Simulation summary

We ran r2SCAN+rVV10 on the etch step (*GeH)(*Si)2SiH + H(g) → (*Si)2SiH2 + *GeH• (H• breaking the Si-Ge dimer bond, from the Si side) on Si0.5Ge0.5(100)-(2×1), with one H on each dimer atom (at a site with one Si that starts bonded to H at 1.49, Si at 2.35, Si at 2.36 and Ge at 2.46 Å, whose 2.46 Å bond breaks, 1.22 nm² cell) (remark: one random arrangement of the alloy) and found that its length of the new Si-H bond in the product is 1.49 Å.